Q: What does r²SCAN, averaged at 300 K give for SnSe (P213)?
A: The mean hole effective mass mh* is 0.24 m0.
As measured, SnSe (orthorhombic, Pnma) has a hole mass of 0.15 m_e (density-of-states).

Q: What does r²SCAN+rVV10, averaged at 300 K give for CuPt-ordered AlInP2 (R3m, rhombohedral)?
A: The mean hole effective mass mh* is 0.47 m0.

Q: What does r²SCAN+rVV10, averaged at 300 K give for FeRbS2 (C2/c, monoclinic)?
A: The mean hole effective mass mh* is 1.34 m0.

Task: estimate the r²SCAN+rVV10, averaged at 300 K result for BrOTl (R-3m, rhombohedral).
Answer: mean hole effective mass mh* 3.225 m0

Task: estimate the a calculation of effective masses (r²SCAN on HSE06's structure, without spin-orbit coupling) result for AlNa5S4 (P-42m, tetragonal).
Answer: mean hole effective mass mh* 2.90 m0, electron DOS mass 0.35 m0, electron effective mass in the lightest direction 0.35 m0, largest principal value of the conduction-band effective mass tensor 0.36 m0, energy separation to the next conduction band at the CBM 1.50 eV and hole density-of-states effective mass 4.77 m0

Q: What does r²SCAN, averaged at 300 K give for AgAlS2 (P3m1, trigonal)?
A: The mean hole effective mass mh* is 0.93 m0.

Q: What does r²SCAN, averaged at 300 K give for K3TlF4 (R3m)?
A: The mean hole effective mass mh* is 0.66 m0.

Q: What does r²SCAN, averaged at 300 K give for stannite Cu2GeHgS4 (I-42m, tetragonal)?
A: The mean hole effective mass mh* is 0.84 m0.